crystal; space group; case; functional; Curie temperature by the fit to orders [K]; lab value
triclinic Fe5Ti3O12; P1; transition: Curie; r²SCAN+U fit to orders, Monte Carlo; 267; -
VO2(M1); P21/c; -; r²SCAN+U fit to orders, Monte Carlo; 82; -
KMnF6; C2/m; -; r²SCAN+U fit to orders, Monte Carlo; 28; -
orthorhombic MnFe2O4; Imma; transition: Curie; r²SCAN+U fit to orders, Monte Carlo; 785; MnFe2O4 (jacobsite): Curie temperature = 300 °C (approximate)
K3Cr4F12; R-3; transition: Curie; r²SCAN+U+rVV10 fit to orders, Monte Carlo; 180; -
rhombohedral CoCrO3; R3c; transition: Curie; r²SCAN+rVV10 fit to orders, Monte Carlo; 128; -
tetragonal CrMoO4; I41md; transition: Curie; r²SCAN+U fit to orders, Monte Carlo; 212; -
monoclinic CoMnFeF6; Cm; transition: Curie; r²SCAN+U fit to orders, Monte Carlo; 38; -
tetragonal Fe3O4; I41/amd; transition: Curie; r²SCAN+U fit to orders, Monte Carlo; 315; Fe3O4 (magnetite, spinel, Fd-3m): Curie temperature = 860 K
monoclinic CsCr5Se8; C2/m; -; r²SCAN fit to orders, Monte Carlo; 164; -
Lu2Cr2O7; I41/a; transition: Curie; r²SCAN+U fit to orders, Monte Carlo; 191; -
monoclinic Fe2O3; C2/c; transition: Curie; r²SCAN+U fit to orders, Monte Carlo; 832; Fe2O3 (γ, inverse spinel, Fd-3m): Curie temperature = 675 °C (powder)